compound & space group & theory & remark & result \\
\hline
Rh5As4P & P21/c & r²SCAN+rVV10 & - & formation energy from the elements -0.57 eV per atom \\
yttrium tin vanadium sulfide (YSnVS$_{5}$) & Pm & r²SCAN+rVV10 & the magnetic order is undecided & maximum local magnetic moment 1.81 μ_B; μ_0M_s 0.13 T; unsigned degree of spin polarisation at E$_{F}$ 45 %; FM stabilisation energy against the most favourable competing order 0.0 meV per magnetic atom \\
LiLa$_{3}$HfTiO$_{9}$(11-20) slab & P3c1 & r2SCAN & - & surface formation energy 1.00 J/m^2 \\
RbSr$_{2}$AsI$_{2}$ & P-6m2 & r2SCAN & - & magnetic moment 0.00 Bohr magnetons per atom \\